When nitrogen hopping between interstitial positions in tetragonal tungsten silicide (No. 139) is calculated with r2SCAN+rVV10 on rescaled r2SCAN geometries (remark: not checked against measurements), the diffusion barrier in the (001) plane without zero-point correction is 0.93 eV and the Em in the (001) plane (incl. r2SCAN ZPE) is 0.90 eV.
When hydrogen hopping between interstitial positions in hexagonal niobium diboride (No. 191) is calculated with r2SCAN+rVV10 on rescaled r2SCAN geometries (remark: not checked against measurements; the real crystal is probably full of vacancies, unlike this ideal one), the diffusion barrier in the (001) plane without zero-point correction is 0.39 eV and the Em in the (001) plane (incl. r2SCAN ZPE) is 0.37 eV.
We ran PBEsol on rescaled r2SCAN geometries on B migration by the interstitial mechanism in Ta2N (P-31m) (at rest B takes a site of N and pushes that atom out) (remark: not checked against measurements; the lowest interstitial has a host atom off its site, which may take a high barrier to reach; in the undisturbed crystal it would dissolve less, bind to vacancies more strongly and perhaps move faster; reaching this path from the most stable site may cost more) and found that its diffusion barrier in the (001) plane without zero-point correction is 2.96 eV and its Em in the (001) plane (incl. r2SCAN ZPE) is 2.92 eV.
We ran r2SCAN+rVV10 on rescaled r2SCAN geometries on Br migration by the interstitial mechanism in TiAlN2 (I41/amd) (at rest Br takes a site of N and pushes that atom out) (remark: not checked against measurements; the small cell strains the interstitial, raising its energy; the small cell strains the saddle, raising its energy; a lower path may have been missed; by separate channels that join only at a higher energy) and found that its diffusion barrier in the (001) plane without zero-point correction is 4.15 eV and its Em in the (001) plane (incl. r2SCAN ZPE) is 4.15 eV.
When boron hopping between interstitial positions in hexagonal Ti2AlN (No. 194) is calculated with RPBE on rescaled r2SCAN geometries (remark: not checked against measurements), the diffusion barrier in the (001) plane without zero-point correction is 0.95 eV and the Em in the (001) plane (incl. r2SCAN ZPE) is 0.94 eV.
When phosphorus hopping between interstitial positions in orthorhombic iridium monosilicide (No. 62) (stable configuration: substitutional P on the Si sublattice plus the ejected Si atom) is calculated with RPBE on rescaled r2SCAN geometries (remark: not checked against measurements; the lowest interstitial has a host atom off its site, which may take a high barrier to reach; in the undisturbed crystal it would dissolve less, bind to vacancies more strongly and perhaps move faster; one hop wasn't confirmed by a DFT saddle, so a barrier may be higher), the diffusion barrier in the (001) plane without zero-point correction is 1.38 eV and the Em in the (001) plane (incl. r2SCAN ZPE) is 1.36 eV.
We ran r2SCAN+rVV10 on rescaled r2SCAN geometries on oxygen hopping between interstitial positions in tetragonal Nb4N3 (No. 139) (stable configuration: substitutional O on the N sublattice plus the ejected N atom) (remark: not checked against measurements; the lowest interstitial has a host atom off its site, which may take a high barrier to reach; in the undisturbed crystal it would dissolve less, bind to vacancies more strongly and perhaps move faster; a lower path may have been missed; reaching this path from the most stable site may cost more) and found that its diffusion barrier in the (001) plane without zero-point correction is 3.42 eV and its Em in the (001) plane (incl. r2SCAN ZPE) is 3.41 eV.
When nitrogen hopping between interstitial positions in hexagonal molybdenum monophosphide (No. 187) is calculated with r2SCAN (remark: not checked against measurements), the diffusion barrier in the (001) plane without zero-point correction is 2.27 eV and the energy barrier to diffusion parallel to the (001) plane including zero-point vibrational energy is 2.22 eV.
When Cl migration by the interstitial mechanism in V2AlC (P63/mmc) is calculated with RPBE on rescaled r2SCAN geometries (remark: not checked against measurements), the diffusion barrier in the (001) plane without zero-point correction is 1.68 eV and the Em in the (001) plane (incl. r2SCAN ZPE) is 1.67 eV.